crystal & space group & expt. & functional & result \\
\hline
BeIBr & Cmmm & - & HSE06 & theoretical band gap 4.97 eV \\
chalcopyrite-type zinc silicon phosphide & - & band gap 2.13 eV (77 K, pseudodirect or indirect, weak, E perpendicular to c, possibly defect-related, absorption) & DD-RSH-CAM with spin-orbit coupling & theoretical band gap 1.95 eV \\
Li₆NiZn₂Si₃ & Cc & - & r²SCAN & volume 12.7 Å³/atom \\
LiAlI4 & Pc & - & r²SCAN+rVV10 & density 3.92 g/cm³; energy above competing phases 8 meV/atom; cohesive energy 2.84 eV/atom \\
Hg(CN)₂ & I4̄2d & density 3.996 g/cm³ & r²SCAN+rVV10 & density 4.28 g/cm³; energy above competing phases 585 meV/atom; cohesive energy 4.58 eV/atom \\
LiSnF3 & R3m & - & rev-vdW-DF2 & density 4.51 g/cm³ \\
BiZn₂VO₆ & P1̄ & - & r²SCAN & magnetic moment 0.00 μB/atom \\
PtCu2Au7AlO2 & P3m1 & - & r²SCAN+rVV10 & formation energy -0.70 eV/atom \\